interstitial O near the interface of amorphous HfO2 on amorphous InGaZn4O7 (5.1 Å into the amorphous InGaZn4O7 from interface 2, bonded to 2 Ga + 2 Zn at charge 0, bonded to 2 Ga + 2 Zn at charge -2) was studied in hybrid DFT (HSE06) (remark: one site in one model; the glass itself may hold the carrier; the defect moves or rebonds away from this site; this method missed its lab check), where its E$_t$ − E$_v$ (0/-2), a-InGaZn$_4$O$_7$ equals 1.73 eV, its separation between the amorphous InGaZn$_4$O$_7$ conduction-band edge and the 0/-2 trap level, E$_C$ − E$_t$ equals 0.74 eV, its E$_t$ − E$_v$ (0/-2), a-HfO$_2$ equals 1.76 eV and its separation between the amorphous HfO$_2$ conduction-band edge and the 0/-2 trap level, E$_C$ − E$_t$ equals 3.79 eV.

Within DFT-PBEsol, a 5-atom Sn cluster on bare RuO2(110) (lowest flat-lying form) (remark: the slab's magnetism may be an artefact) is found to have a min. d(Sn–Sn), intracluster of 2.94 angstrom, a d$_{min}$(O_surf) of 2.07 angstrom, a Bader net charge on the supported cluster (positive = electron-deficient) of 3.88 e, a μ$_{spin}$(cluster), Hirshfeld of 0.0 Bohr magnetons and an adhesion energy relative to the free cluster frozen in its supported geometry (positive = bound) of 9.82 eV.

B$_{\mathrm{Be}}$ in wurtzite BeO (charge state -1, Cs symmetry) was studied in HSE06 at r²SCAN's lattice, where its average distance between the defect B atom and 3 neighboring O atoms equals 1.533 angstrom.

the reaction HfCp2(NH)Cl* → Hf(HCl)Cp2N* on Hf/N-terminated HfN(100) was studied in RPBE//rev-vdW-DF2 (remark: the barrier may be far too high, as the path may not begin at the reactant's lowest pose; the path's real top is probably higher; probably too high; only an estimate, as no saddle converged; a reactant or product has no intact minimum), where its energy barrier for the surface reaction from the adsorbed initial state equals 2.88 eV.